- Sc3PbC in Pm-3m, after r2SCAN structural relaxation: r²SCAN with spin–orbit coupling + Boltzmann transport with a constant mean free path (remark: not checked against measurements) transverse orbital magnetoresistance Δρ/ρ (averaged over three axes, with field times mean free path at 100 T nm) 0.17 %, transverse orbital magnetoresistance Δρ/ρ (averaged over three axes, with field times mean free path at 1000 T nm) 11 %, longitudinal orbital magnetoresistance Δρ/ρ (averaged over three axes, with field times mean free path at 100 T nm) 0.031 %, longitudinal orbital magnetoresistance Δρ/ρ (averaged over three axes, with field times mean free path at 1000 T nm) 1.1 %
- clean (110) facet of Mo, MoO2Cl2 adsorbed on a full inhibitor layer of diethyl sulfide (bound by Et2S → C2H5S* + C2H5*; 2.6 per nm²), 1.54 nm² surface unit cell: transition-state theory on optB88-vdW//r²SCAN+rVV10 (remark: not checked against measurements; the inhibitors move aside, over an unknown barrier; with estimated vibrations) Arrhenius activation energy of molecular desorption (400 °C) 3.37 eV, log10 of the rate constant of molecular desorption in s⁻¹ (250 °C) -14.4, log10 of the rate constant of molecular desorption in s⁻¹ (400 °C) -7.1, log10 of the rate constant of molecular desorption in s⁻¹ (550 °C) -2.5